Crystal & System & Method & Remark & Shortest bond from adsorbate N to surface Ru [Å] \\
\hline
NH2 adsorbed on Ru(0001), with a full layer of H in fcc hollows & coverage 0.99 per nm², intact & RPBE & at best metastable, as a reacted form is lower in r2SCAN+rVV10; a bond of the surface opens & 2.12 \\